Computed values

r2SCAN gives B GB diffusion in bcc W (along the Σ3(112)[1-10] STGB) (remark: this method missed its lab check) a [1-10] diffusion activation energy, migration plus any defect formation of 2.52 eV, a [11-1] diffusion activation energy, migration plus any defect formation of 2.85 eV, an activation energy in the easiest direction minus the bulk value of 0.83 eV and an Ea,gb(min) − Ea,bulk + ΔE_seg of -0.87 eV.
HSE06 gives sulfur on the oxygen site in monoclinic ZrO2 (charge state +1, total spin 1/2, O site with CN = 3 (avg. O–Zr 2.09 Å), point group ≈ C1) (remark: this charge is never the stable one) an integrated spin density summed over all O sites of 0.43 electrons, an integrated spin density summed over all S sites of 0.55 electrons and an integrated spin density summed over all Zr sites of 0.02 electrons.
r2SCAN+rVV10 predicts that the band of the C-C stretch of CH3 bonded to C (mixed with the Si-N stretch of NH bonded to Hf and Si; N-C stretch of CH2 bonded to C and N; the lower in wavenumber of 2 such; one mode per cell) at the reacting site before the step N-Hf(NH2)(NEtMe)2* + NH3 → N-Hf(NH2)2(NEtMe)* + HNEtMe (earlier: Hf(NEtMe)4 binds at N-H and loses NEtMe as HNEtMe, then NH3 replaces the grafted group's NEtMe with NH2, releasing HNEtMe) on β-phase Si3N4 (0001) surface with areal densities of 6.0 NH2/nm² and 6.0 NH/nm² (slab model with a cell area of 1.5 nm²) (remark: such values missed their lab check in r2SCAN+rVV10) has a wave number (harmonic) of 884 cm^-1 and a harmonic band position after H → D exchange of 727 cm^-1.
DD-PBE0 on HSE06 geometries predicts that a complex of the hydrogen interstitial and scandium on the hafnium site in monoclinic HfO2 (charge +1, spin 1/2, about C1 symmetry, nucleus: O with 3 Hf at 2.02 to 2.21 Å, 2.74 Å from the atom with the most spin) has a Fermi contact hyperfine coupling a_iso of ¹⁷O of -9.23 MHz, an anisotropic part b of the ¹⁷O hyperfine interaction (A∥ = a_iso + 2b) of -10.1 MHz, an e²qQ/h for ¹⁷O of -0.99 MHz and a ∫(ρ↑ − ρ↓) dV over the atom's Voronoi cell of 0.058 electrons.
r2SCAN ΔSCF on HSE06 geometries gives a Si atom (bonded to 3 O at 1.61 to 1.63 Å and 1 Si at 2.36 Å; 1.4 Å from the defect's centre; 3.5 Å into the amorphous SiO2 from the interface at the C face (000-1) of 4H-SiC) at an O vacancy (charge 0; 3.4 Å into the amorphous SiO2 from the interface at the C face (000-1) of 4H-SiC) in a stack of nitrided 4H-SiC/SiO2 stack with (0001) and (000-1) interfaces (remark: atoms' shifts narrowly missed their lab check; one small model of the interface; the frozen core made Si's shifts 12% too large in test molecules; includes this model's interface dipole) an EB(Si 2p) − ⟨EB⟩(Si 2p inside defect-free 4H-SiC) of 1.73 eV.
RPBE on rescaled r2SCAN geometries gives F trapped at a vacancy of Ti in RuTi in Pm-3m (F next to 1 Ru and 4 Ti, one Ru atom moved from its own site to a site of Ti, including the vacancy's formation, F taken from F2 gas, removed Ti referred to the pure element) (remark: not checked against measurements) an energy of solution ΔE_sol (ZPE not included) of 2.33 eV and a solution energy E_sol with r²SCAN ZPE of 2.36 eV.
rev-vdW-DF2 gives an ordered monolayer of the carboxylic acid C13H23F3O2 (R-COOH → RCOO* + H*, R = 12,12,12-trifluorododecyl, H* on a surface anion) on clean GaN(10-10) surface (grafting density 2.43 molecules/nm², 2 per simulation cell) (remark: this kind of calculation missed its lab check) a SAM thickness (uncoated surface's top atom to molecules' top atom, H atoms excluded) of 9.9 Å.
HSE06+D3(BJ) predicts that an O vacancy with 2 N in place of 2 O beside it near the interface of amorphous HfO2 on monolayer MoS2 (1.1 Å into the amorphous HfO2 from interface 1) (remark: one site in one model; involves a charge at which two N have bonded as N2 or its anion; the defect moves or rebonds away from this site) has a net magnetic moment (spin only) in charge state +2 of 0.00 μ_B.
HSE06 predicts that H at an O vacancy near the interface of SiO2 with Si-strained Si0.75Ge0.25(001) (d_int = 0.3 Å (in Si0.75Ge0.25, from interface #1)) (remark: one site in one model; this method missed its lab check) has an energy of the +1/0 transition level relative to the valence-band edge of Si0.75Ge0.25 of 0.57 eV and an energy of the 0/-1 transition level relative to the valence-band edge of Si0.75Ge0.25 of 0.65 eV.
ωB97M-V//r2SCAN+rVV10 predicts that the reaction Si2Cl6 → SiCl3* + SiCl3* (dissociative adsorption; SiCl3 = trichlorosilyl) on bare rutile TiO2(110) (1.15 nm² cell) (remark: not checked against measurements; sensitive to the slab's thickness) has a reaction energy ΔE, separated reactants → product of -2.05 eV.
HSE06 gives aluminum on the yttrium site in bixbyite Y2O3 (charge -1, spin 1/2, on the Y site with 6 O at a mean 2.28 Å, about C1 symmetry, nucleus: Al with 4 O at 1.85 to 1.89 Å, part of the defect, 3.64 Å from the atom with the most spin) (remark: the isotropic part lacks core polarization) a ²⁷Al isotropic hyperfine coupling constant of 19.0 MHz and a b(²⁷Al) = (A∥ − A_iso)/2 of 0.52 MHz.
LAK with a full core hole on r2SCAN geometries gives an O atom (of a hydroxyl; neighbours In at 2.21 Å (which has 5 O), In at 2.25 Å (6 O), In at 2.45 Å (6 O); H at 0.975 Å; 0.98 Å from the defect) at interstitial H (charge +1; as a hydroxyl; nearest metals In at 2.6 Å, In at 2.6 Å, In at 2.6 Å, In at 2.7 Å and Zn at 2.8 Å) in amorphous In-Zn oxide (In:Zn = 2:1) (remark: such values missed their lab check; a learned potential made the glass; includes a lasting rearrangement of the glass) an O K-edge absorption onset shift relative to the same atom without the defect of 2.12 eV and an O K-edge XAS spectral centroid relative to that of the same atom in the absence of the defect of 0.69 eV.
harmonic transition-state theory on RPBE//rev-vdW-DF2 predicts that the reaction Al(Me-amd)(C2H5)2* → Al(Me-amd)(C2H5)* + C2H5* on Al/Cu-terminated θ-CuAl2(101) (Me-amd: N,N'-dimethylacetamidinate) has a log10 kb (s⁻¹ per site, unit coverages) at 300 °C of 5.6 and a log10 of the reaction probability per incident gas molecule at 300 °C of -12.3.
r2SCAN+rVV10 gives a surface Ta atom (bonded to H and 10 Ta; level with the adsorbate-free surface's top heavy atom; one of 2 alike) beside reacted GaEt3 (split into C2H5Ga (on Ta), C2H5 (on Ta), C2H4 (on Ta) and H (on Ta)) on pristine Ta(110) (θ = 0.81 nm⁻²) (remark: other products may be lower) a bonded Ta–H distance of 2.00 Å, a shortest Ta-Ta bond distance of 2.78 Å and an upper end of the Ta–Ta bond-length range of 3.31 Å.
harmonic transition-state theory on rev-vdW-DF2 gives the reaction Ru(PhEt)(chd)* → Ru(cyclo[C(CH2CH2)CHCHCHCHCH])(chd)* + H* on Ru(10-15) precovered with 5.9 CO per nm² (1.69 nm² cell, PhEt: ethylbenzene, chd: 1,3-cyclohexadiene) (remark: this method missed its lab check on clean surfaces' barriers; a bond is so stretched that an adsorbate may be little more than its pieces; an adsorbate's ring lies on the surface, and has nearly left its metal; may be too fast, as any rise to the separated fragments isn't counted) a log10 kf(200 °C) in s⁻¹ of 5.3, a log10 kf(300 °C) in s⁻¹ of 6.6 and a log10 kf(400 °C) in s⁻¹ of 7.5.
RPBE on r2SCAN geometries gives the recoil ejection of O from the surface of rearranged form of fluorinated β-Ga2O3(010), with terminal F and bridging F (kick 50° from the outward normal at a random open azimuth to the O atom, which has 3 O-Ga bonds to the surface and lies 1.75 Å below the highest atom, 1.37 nm² cell at 0 K) (remark: not checked against measurements) an unrelaxed removal energy of neutral O (all atoms fixed) of 7.02 eV.